Computed values

Calculations on SrAlInGe2O8 (P3) with GGA-PBEsol (remark: doubtful: the cell and its end members may not have kept one structure) yield an E_mix (ref. SrAl2Ge2O8 and SrIn2Ge2O8, both P-3) of 22.24 meV per atom.